r²SCAN+rVV10 predicts that rutile TiO2 with 1 Ti replaced by Si in a supercell of 8 formula units (pseudomorphic (110) layer on RuO2, SG P1, ideal rutile axes a ≤ b) (remark: this method missed its lab check; for one orientation of the dopants; the cell is polar, so this may be a frozen ferroelectric's response; r2SCAN+rVV10 missed a lab check of how strain shifts anatase's soft mode; undoped rutile TiO2 comes out much too soft) has an a-axis soft-mode frequency of 66 cm^-1, a frequency of the b-polarised soft phonon of 30 cm^-1, a soft-mode frequency along the c axis of 30 cm^-1, a fractional soft-mode contribution to ε_ion along a of 0.15, a soft-mode dielectric strength normalised to the sum over all polar phonons (E ∥ b) of 0.21 and a fractional soft-mode contribution to ε_ion along c of 0.21.
scalar-relativistic ωB97M-V gives a neutral N atom interacting with a neutral Cl atom in vacuum (lowest state found, classical two-body scattering using the repulsive portion of V(R), COM collision energy) (remark: not checked against measurements) an elastic momentum-transfer cross section Q_m at 100 eV of 2.01 Å², an elastic momentum-transfer cross section Q_m at 300 eV of 1.14 Å², an elastic momentum-transfer cross section Q_m at 1000 eV of 0.464 Å² and an elastic momentum-transfer cross section Q_m at 3000 eV of 0.182 Å².